Calculated properties

monoclinic TlReOBr₄ (C2/m) by r2SCAN+rVV10 → density of states at the Fermi level 0.071 per eV per atom
PrYCu<sub>2</sub>O<sub>4</sub> (P-3m1, No. 164) by DFT (r2SCAN) → DOS effective mass m<sub>d</sub>* of the conduction band 1.8 m₀, N<sub>c</sub> at room temperature 6e+19 cm^-3, energy of the next conduction band above the lowest one 0.57 eV, effective mass (holes) 3.7 m₀, hole DOS effective mass 11 m₀, valence-band effective DOS at room temperature 8.7e+20 cm^-3
Pd<sub>4</sub>Cu<sub>3</sub>Zn (I4/mmm, No. 139) by DFT (r2SCAN) → second-order elastic constant C<sub>11</sub> 281 GPa, second-order elastic constant C<sub>12</sub> 78.0 GPa, second-order elastic constant C<sub>13</sub> 154 GPa, second-order elastic constant C<sub>33</sub> 204 GPa, second-order elastic constant C<sub>44</sub> 101 GPa, second-order elastic constant C<sub>66</sub> 24.1 GPa
C20H18N2O2S2 (P-1) by r2SCAN+rVV10 → shortest H–N distance 1.02 Å, shortest C–H distance 1.08 Å, shortest C–O distance 1.24 Å, shortest C–N distance 1.34 Å, distance between nearest carbon atoms 1.37 Å, shortest C–S distance 1.76 Å